Calculated properties

With r2SCAN+rVV10, we obtain for rhombohedral Y2BiAs (R-3m, No. 166) an enthalpy of formation of -1.46 eV/atom.
With r²SCAN, we obtain for YP2O7 (Pa-3) an enthalpy of formation of -2.61 eV/atom.
Calculations on tetragonal Ba2MgPtAu (P4/nmm, No. 129) with r²SCAN yield an enthalpy of formation of -0.71 eV/atom.
Calculations on cubic Cs2TlRuCl6 (Fm-3m, No. 225) with r2SCAN+rVV10 yield an enthalpy of formation of -1.56 eV/atom.
Calculations on monoclinic Pd4Cu5As (C2/m, No. 12) with r²SCAN yield an enthalpy of formation of -0.14 eV/atom.
Calculations on monoclinic Ag5Si2Te7 (Cc, No. 9) with r2SCAN+rVV10 yield an enthalpy of formation of -0.06 eV/atom.
With r²SCAN, we obtain for cubic YAu3 (Fm-3m, No. 225) an enthalpy of formation of -0.70 eV/atom.
With r²SCAN, we obtain for monoclinic LiCaGdSe3 (C2/m, No. 12) an enthalpy of formation of -2.01 eV/atom.
Calculations on Ba2EuReO6 (I4/m) with r²SCAN yield an enthalpy of formation of -2.76 eV/atom.
With r²SCAN, we obtain for tetragonal CrCo2Ni (P4/mmm, No. 123) an enthalpy of formation of 0.11 eV/atom.
With r²SCAN, we obtain for rhombohedral CaScSe2 (R-3m, No. 166) an enthalpy of formation of -2.03 eV/atom.
Calculations on monoclinic Ca4PtBi (C2/c, No. 15) with r²SCAN yield an enthalpy of formation of -0.79 eV/atom.
With r²SCAN, we obtain for monoclinic Sr2Ni3Zn2 (C2/m, No. 12) an enthalpy of formation of -0.12 eV/atom.
Calculations on monoclinic AuSb4 (P21/c, No. 14) with r2SCAN+rVV10 yield an enthalpy of formation of 0.05 eV/atom.
With r2SCAN+rVV10, we obtain for orthorhombic CsRbAgBr4 (Cmcm, No. 63) an enthalpy of formation of -1.32 eV/atom.
With r²SCAN, we obtain for monoclinic LaPt4P6 (C2/c, No. 15) an enthalpy of formation of -0.95 eV/atom.